DFT results

Calculations on Pb8S3Se5 in P2/m with r2SCAN meta-GGA yield an energy relative to the Pm ordering of -1.833 meV per atom.
As measured, Mg2SiO4 (forsterite, Pnma) has a band gap of 8.8 eV. With GGA-PBEsol, we obtain for wadsleyite (Mg2SiO4) in Imma a calculated lowest direct bandgap of 4.603 eV.
With GLLB-SC, we obtain for Y2PF3 in Cmmm (at 6 GPa) a hole effective mass m_h* harmonically averaged over directions of 2.453 m_e.
Calculations on TaNbCN in P3m1 (+1% biaxial strain in the (0001) plane, other dimensions held) with GGA-PBE yield an average nearest-neighbour interatomic distance of 2.229 Å, a shortest C–neighbor distance in the first coordination shell of 2.218 Å and a longest C bond length in the first coordination shell of 2.223 Å.
With rev-vdW-DF2, we obtain for CdSn3O4 in C2/m an electron effective mass m* of 0.49 m_e.
With GGA-PBEsol, we obtain for tetragonal Ni3Ta a density of states within about 0.2 eV of the Fermi energy of 0.371 states/eV per atom, an average Fermi velocity of 4.430 10⁵ m/s, a directionally averaged bare plasma frequency of 4.305 eV, a Drude plasma frequency for light polarized in the basal plane of 4.541 eV, a c-axis unscreened plasma energy of 3.788 eV and a direction-averaged ρλ of 13.21 10⁻¹⁶ Ω m².
With r2SCAN meta-GGA, we obtain for barium monoferrite (BaFe2S4) in I4/m (+2.4% biaxial strain in the (001) plane) a net magnetic moment μ of 0.00 μB/atom.
With r2SCAN meta-GGA, we obtain for ZrGeO4 in Cmmm a hole effective mass m_h* harmonically averaged over directions of 1.719 m_e.